Computed values

1. AgHg2Br5 [Cm]: r2SCAN+rVV10 electric field gradient (EFG) Vzz at silver nuclei -4.29 ×10²¹ V/m², quadrupole asymmetry parameter for silver 0.90
2. RhAg8 [I4/mmm, tetragonal]: r²SCAN smallest silver–silver separation d_min 2.82 Å, dNN(Rh–Ag) 2.84 Å